Simulation summary

1. GaRuY3 in Fmmm: DFT (r2SCAN) imaginary dielectric function ε2 (interband only) at 0.5 eV 59, imaginary dielectric function ε2 (interband only) at 0.75 eV 46, imaginary dielectric function ε2 (interband only) at 1 eV 36, imaginary dielectric function ε2 (interband only) at 1.25 eV 29, imaginary dielectric function ε2 (interband only) at 1.5 eV 22, imaginary dielectric function ε2 (interband only) at 2 eV 19
2. NiEuIO6 in P312: DFT (r2SCAN) imaginary dielectric function ε2 (interband only) at 0.5 eV 6.9, imaginary dielectric function ε2 (interband only) at 0.75 eV 1.3, imaginary dielectric function ε2 (interband only) at 1 eV 0.29, imaginary dielectric function ε2 (interband only) at 1.25 eV 0.68, imaginary dielectric function ε2 (interband only) at 1.5 eV 0.68, imaginary dielectric function ε2 (interband only) at 2 eV 0.30